Au2Zn3Sn2 (P6_3/mmc, #194), Cd incorporated on the Au sublattice (11-fold site), substituted fraction x = 1/12 by GGA-PBEsol (remark: doubtful) → substitution energy E_sub 1.12 eV
Al2In13Ga9Se24 (P31m, #157), intermediate defect pair by PET-OMAD-S+D3(BJ) (machine-learned potential) → pair interaction energy (negative = attractive) 0.132 eV